Simulation summary

Calculations on RbZn2BO3Br2 (space group R32) with SCAN yield an effective mass of electrons of 0.43 m_e. With LDA, we obtain for Ga3Al3Sb3Bi2As (space group Cm) (at 1.5 GPa) (remark: doubtful) an effective mass of electrons of 0.15 m_e. Calculations on monoclinic ordered Cd$_{0.5}$Zn$_{0.5}$S$_{0.5}$Se$_{0.5}$ (space group Cm, monoclinic) (-3% equibiaxial strain in (010)) with PBE yield an effective mass of electrons of 0.11 m_e. Calculations on Mo2SeTe3 (space group P3m1) (-1.5% biaxial strain in the (0001) plane) with PBE+D3(BJ) yield an effective mass of electrons of 0.43 m_e. Calculations on orthorhombic SnTi$_{2}$O$_{6}$ (space group C222, orthorhombic) with PBEsol (remark: doubtful) yield an effective mass of electrons of 1.58 m_e. Calculations on Zn2HfTiO6 (space group C2/m) with RPBE+U yield an effective mass of electrons of 1.59 m_e. Calculations on monoclinic ordered Sc$_{0.4}$In$_{0.2}$Al$_{0.2}$Ga$_{0.2}$N (space group Cm, monoclinic) (under biaxial strain of +3% in the (001) plane, other dimensions fixed) with PBE yield an effective mass of electrons of 0.21 m_e. Calculations on tetragonal ordered BaZr$_{0.5}$Ti$_{0.5}$O$_{3}$ (space group P4/mmm, tetragonal) (at a pressure of 16 GPa) with PBE yield an effective mass of electrons of 0.58 m_e. Calculations on tetragonal Sn$_{2}$ZrBa$_{3}$O$_{9}$ (space group P4/mmm, tetragonal) with r2SCAN yield an effective mass of electrons of 0.28 m_e. Calculations on rhombohedral AgNO$_{3}$ (space group R3m, rhombohedral) with LAK yield an effective mass of electrons of 0.94 m_e. Calculations on HfSiO4 (space group Fmmm) (-0.8% uniaxial strain along [010]) with PBEsol yield an effective mass of electrons of 0.77 m_e. With optB86b-vdW, we obtain for a nanosheet of ordered InTe$_{0.25}$Se$_{0.25}$S$_{0.5}$ (+2% in-plane uniaxial strain perpendicular to the shortest lattice vector) an effective mass of electrons of 0.20 m_e.